Calculated properties

Within r²SCAN, the (11-20) surface of TiNbAlC (P-6m2) (7.7 Å film) is found to have a density of states N(E) averaged over approximately E_F ± 0.2 eV of 0.530 states/eV per atom.

A slab cut parallel to the (110) plane of AlSb (approximately 8 Å thick, with As on the outermost Sb sites) was studied in GGA-PBEsol, where its density of states N(E) averaged over approximately E_F ± 0.2 eV equals 0.257 states/eV per atom.

The (001) facet of Ni3In2Bi2 (C2/m, monoclinic) (15.4-Å-thick slab) was studied in GGA-PBEsol, where its density of states N(E) averaged over approximately E_F ± 0.2 eV equals 0.602 states/eV per atom.

PtNiZn2 (Pmmm) was studied in optB88-vdW, where its density of states N(E) averaged over approximately E_F ± 0.2 eV equals 0.250 states/eV per atom.